Simulation summary

r²SCAN predicts that an O atom (bonded to 1 In, 1 Ga and 2 Zn; 2.80 Å from the defect) at an O vacancy (charge 0; the missing O was bonded to 2 Ga and 1 Zn; nearest metals Zn at 1.6 Å, Ga at 1.8 Å, Ga at 1.8 Å, Zn at 3.2 Å and In at 3.4 Å) in amorphous InGaZnO4 generated with a cooling rate of 270 K/ps (remark: such values missed their lab check; a learned potential made the glass) has a quadrupole coupling C_Q of ¹⁷O of 2.51 MHz and a field-gradient asymmetry η of 0.43.